Within HSE06 hybrid DFT, a V_O defect in the vicinity of the interface between a-Al2O3 and the (11-20) surface of ZnO (d = 2.3 Å from interface 1 into ZnO, NN: 4 Zn) (remark: one site in one model; this method missed its lab check) is found to have a +2/0 trap level above the ZnO valence band edge of 2.23 eV, an Ec − E(+2/0), ZnO of 0.30 eV, a thermodynamic transition level ε(+2/0) relative to the valence band maximum of amorphous Al2O3 of 1.97 eV and an E_CBM(a-Al2O3) − ε(+2/0) of 3.47 eV.